Computed values

Crystal, Case, Functional, Remark, Result
Zn/F co-substituted rutile TiO₂ (1 Ti-site Zn and 2 O-site F per 8 f.u.), "lowest arrangement found, stress-free, space group C2/m, the ideal rutile cell's axes a ≤ b, single domain at 0 K and fixed strain", DFT (PBEsol), the same calculation in r2SCAN+rVV10 missed its lab check; undoped rutile TiO2 comes out much too soft, orientationally averaged static dielectric constant 162; total (electronic + ionic) dielectric constant along a 182; zero-frequency dielectric constant for E ∥ b 182; c-axis static dielectric constant 121
interstitial H in amorphous In-Ga-Zn-O with an In:Ga:Zn atomic ratio of 2:1:2, 161-atom sample no. 6, HSE06 + transition-state theory with r2SCAN prefactors, "a learned potential made the glass; the activation energy is too high, to judge by measurements", log₁₀(D / cm² s⁻¹) in charge state +1 at 100 °C -19.5; log₁₀(D / cm² s⁻¹) in charge state +1 at 200 °C -15.7; log₁₀(D / cm² s⁻¹) in charge state +1 at 300 °C -13.2; log₁₀(D / cm² s⁻¹) in charge state +1 at 400 °C -11.5